First-principles data

According to PBEsol+DMFT, Fe2Ni2In [R-3m] has a largest persistent d-electron local moment in the paramagnet of 2.423 μB and a max. d-shell μ_inst of 2.671 μB.
At the PET-OMat-S (machine-learned potential) level, Hg4 S1 Se2 Te1 [R3m] shows a bulk modulus B_0 of 40 GPa.
At the SevenNet-l3i5 (machine-learned potential) level, Cu4 Pt1 Ta1 [F-43m] shows a polycrystalline shear modulus in the Voigt-Reuss-Hill approximation of 45.02 GPa, a modulus of elasticity (Hill average) of 125.6 GPa, a second-order elastic constant C11 of 266.2 GPa, a second-order elastic constant C12 of 166.7 GPa, a second-order elastic constant C44 of 42.08 GPa and a Poisson's ratio (Voigt–Reuss–Hill average) of 0.395.
According to optPBE-vdW, Al2 Au3 Ta1 [P4/mmm] has a ΔH_f of -0.20 eV per atom.